Calculated properties

MgCu2-type SrAl2 (Fd-3m) / DFT (PBE) / V/N: 23.7 Å^3/atom